Computed values

Crystal; Space group; Method; Shear modulus [GPa]; Young's modulus [GPa]; Poisson ratio; Density [g/cm³]; Hydrostatic bulk modulus [GPa]; Universal anisotropy index; measured
CaCo5P3 (calcium cobalt phosphide); Cmcm, no. 63; r²SCAN; 99.1; 250; 0.26; 6.23; 174; 0.29; -
Sr-Mg-Pd-Cu compound SrMgPdCu; R3m, no. 160; r²SCAN; 23.3; 59.7; 0.28; 5.04; 44.3; 0.40; -
Nb-Cr-Ru compound Nb2CrRu; P4/mmm, no. 123; r²SCAN; 93.8; 249; 0.33; 9.26; 237; 0.69; -
Ba-Sr-Mg compound Ba3Sr2Mg3; Immm, no. 71; r²SCAN; 10.0; 24.4; 0.22; 2.98; 14.6; 0.79; -
LaPdSb2; P4/nmm; r²SCAN+rVV10; 30.4; 79.9; 0.31; 7.93; 71.5; 0.07; -
NiRhIrPt; P4mm; r²SCAN; 141; 361; 0.28; 16.9; 270; 0.30; -
AsCa2PZn; Cmc2_1, no. 36; r²SCAN; 36.4; 89.9; 0.23; 3.65; 55.0; 0.34; -
Ba2Mn3O18Se6; P2_1/c, no. 14; r²SCAN+U; 25.9; 65.9; 0.27; 4.50; 42.7; 0.91; -
La5PtGe2 (lanthanum platinum germanide); Pbam, no. 55; r²SCAN; 26.6; 68.6; 0.29; 7.22; 52.9; 0.37; -
Zr3ZnN (zirconium zinc nitride); Pm-3m, no. 221; r²SCAN; 76.1; 195; 0.28; 6.72; 150; 0.16; -
NiMn2Te4; Fd-3m; r²SCAN; 21.0; 55.6; 0.32; 6.43; 52.0; 0.07; -
SrCaS2; P4/nmm; r²SCAN+rVV10; 39.2; 96.0; 0.22; 3.17; 58.0; 0.46; -
Ba3CuFe2O9 (barium copper iron oxide); P-3m1, no. 164; r²SCAN+U; 67.7; 175; 0.29; 6.54; 140; 1.1; -
Mg-Zr-Fe-Rh compound Mg2ZrFeRh4; P4/mmm, no. 123; r²SCAN; 82.1; 212; 0.29; 8.42; 167; 0.02; -
ThIr3B2 (thorium iridium boride); P6/mmm, no. 191; r²SCAN; 137; 350; 0.28; 16.5; 268; 0.33; -
KTlRuF6 (potassium thallium ruthenium fluoride); I-4m2, no. 119; r²SCAN; 7.7; 20.8; 0.34; 5.07; 22.2; 0.05; -
Sc-Mn-Pd compound ScMnPd2; Fm-3m, no. 225; r²SCAN; 30.9; 85.7; 0.39; 7.91; 128; 4.1; -
Ni21Sn2P6; Fm-3m; r²SCAN; 61.6; 168; 0.36; 8.25; 204; 0.00; density 7.996 g/cm³ (C6Cr23 type, single crystal, X-ray density)
Tm-Co-In compound Tm2CoIn8; P4/mmm, no. 123; r²SCAN; 34.9; 89.4; 0.28; 8.84; 67.6; 0.10; -
Ca-Ir-Zn-Ga compound CaIrZnGa; Cmc2_1, no. 36; r²SCAN; 27.9; 72.5; 0.30; 7.98; 55.5; 0.97; -
BHf4In2N; P-3m1, no. 164; r²SCAN; 87.4; 214; 0.22; 11.3; 130; 0.00; -
BaSrFeO4 (barium strontium iron oxide); Cmcm, no. 63; r²SCAN+U; 57.7; 147; 0.28; 5.78; 111; 0.20; -
Zr-Ti-Pd compound ZrTi2Pd9; P4/mmm, no. 123; r²SCAN; 89.6; 233; 0.30; 10.4; 194; 0.35; -
MnTiO4 (manganese titanium oxide); P2_1/c, no. 14; r²SCAN+U; 123; 315; 0.28; 4.68; 233; 1.7; -